Pd3SnO8 (P2_1/c), temperature: 900, bands: hse06, carriers: electrons, doping: 19 | AMSET without the carriers' screening of phonons (r2SCAN's bands fitted to HSE06's, with spin-orbit coupling) | μe (AMSET, 900 K): 24 cm²/Vs | electron mobility μe at 900 K along the second-highest-mobility axis (AMSET): 28 cm²/Vs | polar optical phonon (POP) fraction of intrinsic electron scattering at 900 K: 85 % | electron POP scattering rate at 900 K (undoped crystal): 65.3 per ps | electron drift mobility μ computed using AMSET at a carrier density of 10¹⁹ cm⁻³ and 900 K: 21 cm²/Vs | electron conductivity σn at 900 K (10¹⁹ electrons/cm³, AMSET): 34 S/cm